crystal & symmetry & theory & calculated direct band gap [eV] \\
\hline
Ni3(AsO4)2 & Cmce & r2SCAN+U & 3.12 \\